We ran PET-OMat-S (machine-learned potential) on Fe3 Ru1 in Pm3̄m and found that its bulk elastic modulus is 116 GPa.
When ZnS (F-43m) is measured, the bulk modulus is 76.9 GPa (sphalerite). When zinc-blende ZnS in F-43m is calculated with AM05, the bulk elastic modulus is 75 GPa.
When Ta2W4C5N in Cm is calculated with PET-OMat-S (machine-learned potential), the bulk elastic modulus is 351 GPa.
When In2AlNP2 in P3m1 is calculated with PET-OMat-S (machine-learned potential), the bulk elastic modulus is 77 GPa.
When B3 In2 Sc9 Sn1 in P3̄m1 is calculated with SevenNet-0 (machine-learned potential), the bulk elastic modulus is 72 GPa.
We ran MACE-MPA-0 (machine-learned potential) on Ag1 Cu1 In4 in I422 and found that its bulk elastic modulus is 54 GPa.
We ran PET-OMat-S (machine-learned potential) on Pd1 Si6 Sr2 Zn1 in Cm and found that its bulk elastic modulus is 73 GPa.
We ran EAM (force field) on Ag1 Cu2 Ni1 in P4mm (remark: doubtful: it relaxed to a cell whose proportions differ from the given one's by over 8%) and found that its bulk elastic modulus is 113 GPa.